a mean-field microkinetic model on rev-vdW-DF2 (worse than guessing on published processes) predicts that thermal ALD of ScSi on Sc/Si-terminated ScSi(010) (axes c < a < b) from ScCp2Cl, then SiHCl3, then H2 (doses: 10 Pa for 2 s then 100 Pa for 10 s then 100 Pa for 10 s, with 5 s purges) (remark: this model missed its lab check; the model has no silicide that is richer in Si; the model has no sink for the precursor's carbon, so any that stays limits growth; some by-products' volatility is assumed; saturation is unsure, as dense layers rebuild the surface; no growth of ScSi, with solid ScCl3 favoured; that may be false, as this functional puts deposition too far uphill) has a net Sc GPC at 100 °C of 0.00 atoms/nm².